According to r2SCAN, Ta2Ru3Rh3 (Pmmm) has an EFG tensor eigenvalue V$_{zz}$ for Ta of -1.08 ×10²¹ V/m², a Ta-site field-gradient asymmetry parameter of 0.97, an abs(C$_Q$) for Ta of 83.1 MHz and a highest zero-field quadrupole resonance frequency of the Ta nuclei of 16.0 MHz.
According to r²SCAN+rVV10, Ba$_3$LaInS$_6$ (R-3c) has a Bader partial charge averaged over Ba sites of 1.49 e, a Bader partial charge averaged over La sites of 1.88 e, a Bader partial charge averaged over In sites of 1.38 e and a Bader partial charge averaged over S sites of -1.29 e.
At the r²SCAN+rVV10 level, C$_3$H$_3$N$_5$O$_4$ (P2$_1$/c) shows an energy separation between the two highest valence bands of 0.00 eV.
According to r2SCAN, TaVFe$_2$ (P4/mmm) has a Bader volume averaged over Ta sites of 15.0 Å^3, a Bader volume averaged over V sites of 10.6 Å^3 and a Bader volume averaged over Fe sites of 14.2 Å^3.